{"formula": "the reaction SiH4* → SiH3* + H* on Si-terminated NiSi2(111) precovered with 7.8 CO per nm²", "case": "1.15 nm² cell", "xc": "rev-vdW-DF2", "remark": "this method missed its lab check on clean surfaces' barriers; the layer has a lower arrangement that the search missed; counts from the reactant's rearranged layer; the top may be too high, as its layer is in a higher form than the reactant's; the layer is metastable; only an estimate, as no saddle converged", "energy of the activated complex relative to the reactant in the gas phase [eV]": 0.31}
{"formula": "SiH3Cl* → SiH3* + Cl* on the Si-terminated tetragonal WSi2(112) surface with 9.6 CO/nm² preadsorbed", "case": "1.24 nm² cell", "xc": "r2SCAN+rVV10//rev-vdW-DF2", "remark": "the same calculation in rev-vdW-DF2 missed its lab check on clean surfaces' barriers; the layer has a lower arrangement that the search missed; the surface itself rearranges; counts from the reactant's rearranged layer; the top may be too high, as its layer is in a higher form than the reactant's; the search may have missed a lower arrangement of the layer; may include a further rebuilding of the surface; the layer is metastable", "energy of the activated complex relative to the reactant in the gas phase [eV]": 0.91}
{"formula": "reaction Ru(dmpd)2* → Ru(CH3C(CH)CHC(CH2)CH3)(dmpd)* + H* on Ru(0001) precovered with 7.5 O per nm²", "case": "1.59 nm² cell, dmpd: 2,4-dimethylpentadienyl", "xc": "r2SCAN+rVV10//rev-vdW-DF2", "remark": "the same calculation in rev-vdW-DF2 missed its lab check on clean surfaces' barriers; any barrier to entering the layer is left out", "energy of the activated complex relative to the reactant in the gas phase [eV]": -1.17}
{"formula": "reaction IrCl3* → IrCl2* + Cl* on Si-terminated IrSi(011) (axes b < a < c) precovered with 3.8 N(CH3)2 per nm²", "case": "1.57 nm² cell", "xc": "rev-vdW-DF2", "remark": "this method missed its lab check on clean surfaces' barriers; the saddle has no imaginary mode on a rigid slab; the layer rearranges into a higher form than its reference, and a lower one may exist; an earlier saddle may be higher", "energy of the activated complex relative to the reactant in the gas phase [eV]": -4.05}
{"formula": "reaction Cu(Me-amd)* → Cu* + Me-amd* on Al-terminated θ-CuAl2(001) precovered with 6.2 C2H5 per nm²", "case": "1.46 nm² cell, Me-amd: N,N'-dimethylacetamidinate", "xc": "RPBE//rev-vdW-DF2", "remark": "the layer has a lower arrangement that the search missed; the barrier may be far too high, as the path may not begin at the reactant's lowest pose; the saddle has no imaginary mode on a rigid slab; the surface itself rearranges", "energy of the activated complex relative to the reactant in the gas phase [eV]": 0.62}
{"formula": "reaction AlCpI2* → AlCpI* + I* on Al-terminated NiAl(100)", "xc": "RPBE//rev-vdW-DF2", "energy of the activated complex relative to the reactant in the gas phase [eV]": -1.69}
{"formula": "reaction Si2H6* → 2 SiH3* on Rh(211) precovered with 1.7 hfac per nm²", "case": "1.78 nm² cell, hfac: hexafluoroacetylacetonate", "xc": "rev-vdW-DF2", "remark": "this method missed its lab check on clean surfaces' barriers; the layer has a lower arrangement that the search missed; the layer rearranges into a higher form than its reference, and a lower one may exist; the search may have missed a lower arrangement of the layer; the path may rise further; only an estimate, as no saddle converged", "energy of the activated complex relative to the reactant in the gas phase [eV]": -0.08}
{"formula": "dissociation of adsorbed CH3CH(CH3)OH into adsorbed CH3CH(CH3)O and H on Ir(111) with 1.9 preadsorbed Cp ligands per nm²", "case": "1.61 nm² cell", "xc": "RPBE//rev-vdW-DF2", "remark": "the layer has a lower arrangement that the search missed; any barrier to entering the layer is left out", "energy of the activated complex relative to the reactant in the gas phase [eV]": 1.03}
{"formula": "decomposition of SiF2I2* into SiFI2* and F* over Si/Ti-terminated TiSi2(131) in the C54 phase (lattice constants ordered a < b < c)", "xc": "r2SCAN+rVV10//rev-vdW-DF2", "remark": "the same calculation in rev-vdW-DF2 missed its lab check; it probably has a faster way to split; only an estimate, as no saddle converged; a reactant or product has no intact minimum", "energy of the activated complex relative to the reactant in the gas phase [eV]": -1.15}
{"formula": "CH3CH(CH2)CH3 ligand loss, Al(CH3CH(CH2)CH3)3* → Al(CH3CH(CH2)CH3)2* + CH3CH(CH2)CH3*, on the Al/Sc-terminated Al3Sc(111) surface carrying 5.4 preadsorbed I atoms per nm²", "case": "2.03 nm² cell", "xc": "r2SCAN+rVV10//rev-vdW-DF2", "remark": "the same calculation in rev-vdW-DF2 missed its lab check on clean surfaces' barriers; the saddle has no imaginary mode on a rigid slab; any barrier to entering the layer is left out", "energy of the activated complex relative to the reactant in the gas phase [eV]": 0.10}
{"formula": "conversion of the ring species cyclo[CH(CH3)CH2CH2CH2CH2]* to cyclo[C(CH3)CH2CH2CH2CH2]* with release of H* onto Hf/N-terminated HfN(100)", "xc": "RPBE//rev-vdW-DF2", "energy of the activated complex relative to the reactant in the gas phase [eV]": 2.26}
{"formula": "surface step (CH3)2NNH2* → N(CH3)2* + NH2* on Mo (110) precovered by 2.3 (EtCp) per nm²", "case": "1.75 nm² cell", "xc": "optB88-vdW//rev-vdW-DF2", "remark": "the same calculation in rev-vdW-DF2 missed its lab check on clean surfaces' barriers; any barrier to entering the layer is left out", "energy of the activated complex relative to the reactant in the gas phase [eV]": -0.61}
{"formula": "SiHCl3(a) → SiCl3(a) + H(a) on Si-terminated t-MoSi2(112) predosed to a coverage of 14.5 F atoms/nm²", "case": "1.24 nm² cell", "xc": "rev-vdW-DF2", "remark": "this method missed its lab check on clean surfaces' barriers; the layer has a lower arrangement that the search missed; the surface itself rearranges; the layer rearranges into a higher form than its reference, and a lower one may exist; may include a further rebuilding of the surface", "energy of the activated complex relative to the reactant in the gas phase [eV]": 1.25, "difference in gas-referenced transition-state energy between the covered and clean surfaces (covered − clean) [eV]": 1.15}
{"formula": "the reaction Ti(N(CH3)2)2Cl2* → Ti(CH3NCH2)(N(CH3)2)Cl2* + H* on Al-terminated Al3Ti(110) precovered with 17.1 Al per nm²", "case": "1.4 nm² cell", "xc": "RPBE//rev-vdW-DF2", "energy of the activated complex relative to the reactant in the gas phase [eV]": 1.74}
{"formula": "reaction Ru(C6H6)(chd)* → Ru(cyclo[CCHCHCHCHCH])(chd)* + H* on Al-terminated RuAl(100) precovered with 1.9 CH3CH(CH2)CH3 per nm²", "case": "1.61 nm² cell, chd: 1,3-cyclohexadiene", "xc": "optB88-vdW//rev-vdW-DF2", "remark": "the same calculation in rev-vdW-DF2 missed its lab check on clean surfaces' barriers; the barrier may be too low, as DFT didn't follow the whole path; any barrier to entering the layer is left out", "energy of the activated complex relative to the reactant in the gas phase [eV]": -0.48}
{"formula": "reaction Co(iPr-amd)2* → Co(iPr-amd)* + iPr-amd* on Si-terminated CoSi2(111) precovered with 6.1 H per nm²", "case": "1.49 nm² cell, iPr-amd: N,N'-diisopropylacetamidinate", "xc": "optB88-vdW//rev-vdW-DF2", "remark": "the same calculation in rev-vdW-DF2 missed its lab check on clean surfaces' barriers; the barrier may be far too high, as the path may not begin at the reactant's lowest pose; a lower path may have been missed; any barrier to entering the layer is left out", "energy of the activated complex relative to the reactant in the gas phase [eV]": -1.57}
{"formula": "reaction Ni(CH2CHCH2)(Cp)* → Ni(CH2CHCH2)* + (Cp)* on Ni-terminated δ-Ni2Si(100) (axes b < a < c) precovered with 7.6 H per nm²", "case": "1.05 nm² cell", "xc": "optB88-vdW//rev-vdW-DF2", "remark": "the same calculation in rev-vdW-DF2 missed its lab check on clean surfaces' barriers; the layer rearranges into a higher form than its reference, and a lower one may exist", "energy of the activated complex relative to the reactant in the gas phase [eV]": -1.75}
{"formula": "reaction Co(Me-amd)2* → Co(Me-amd)* + Me-amd* on Co/Si-terminated CoSi(100) precovered with 2.6 N(CH3)2 per nm²", "case": "1.56 nm² cell, Me-amd: N,N'-dimethylacetamidinate", "xc": "RPBE//rev-vdW-DF2", "remark": "a lower path may have been missed; DFT didn't follow the whole path", "energy of the activated complex relative to the reactant in the gas phase [eV]": 1.01}
{"formula": "SiH3CH3(ads) → SiH2CH3(ads) + H(ads) on Si-terminated TaSi2(10-12), CH3-precovered at 7.9 nm⁻²", "case": "1.53 nm² cell", "xc": "r2SCAN+rVV10//rev-vdW-DF2", "remark": "the same calculation in rev-vdW-DF2 missed its lab check on clean surfaces' barriers; the layer has a lower arrangement that the search missed; the surface itself rearranges; counts from the reactant's rearranged layer; the top may be too high, as its layer is in a higher form than the reactant's; only an estimate, as no saddle converged", "energy of the activated complex relative to the reactant in the gas phase [eV]": 0.05, "difference in gas-referenced transition-state energy between the covered and clean surfaces (covered − clean) [eV]": 0.89}